With PBEsol ΔSCF on r2SCAN+rVV10 geometries, we obtain for a Si atom (in Cl2HOSi; bonded to O and 2 Cl, and to O of the surface) of the adsorbed product of the step O-SiCl3* + H2O → O-SiCl2(OH)* + HCl (earlier: SiCl4 binds at O-H and loses Cl as HCl) on amorphous SiO2 surface with OH at an areal density of 4.1 nm⁻² (adsorbed at an areal density of 0.69/nm²) (remark: its lab check passed, but had no case like this; one small patch, and a learned potential made the glass; the surface is metastable, as it has a lower form; the product may have lower forms) a Si 2p3/2 core ionization energy (relative to the vacuum level of the surface with no adsorbate, calibrated using one experimental peak) of 108.84 eV and a Si 2p3/2 binding energy shift relative to the substrate peak of 0.25 eV.